First-principles data

Compound  Space group  Case  Theory  Remark  Principal component of A(¹⁷O) with the smallest absolute value [MHz]  ¹⁷O HFC principal value Aii (second largest in magnitude) [MHz]  Largest-magnitude principal value of the ¹⁷O hyperfine tensor [MHz]  Core contribution to the ¹⁷O Fermi contact term [MHz]
α-quartz SiO2  P3221  Al on Si's site next to interstitial H, charge +1, spin 1/2, about C1 symmetry, nucleus: O with 2 Si at 1.59 to 1.63 Å, 2.62 Å from the atom with the most spin  HSE06  HSE06, which gave the structure, may spread the hole too far  3.74  4.04  -10.5  3.81
baddeleyite-type hafnium oxide  -  complex formed by a carbon-on-oxygen substitution and an oxygen vacancy (CO–VO), charge +1, spin 1/2, on the O site with 4 Hf at a mean 2.20 Å and the O site with 3 Hf at a mean 2.08 Å, about C1 symmetry, nucleus: O with 3 Hf at 2.01 to 2.17 Å, 3.03 Å from the atom with the most spin  HSE06  this charge is never the stable one  -0.69  -0.82  -11.5  2.90